{"formula": "orthorhombic PbSnSeS", "sg": "Pmm2, #25", "xc": "HISS", "volume [Å³ per atom]": 27.2}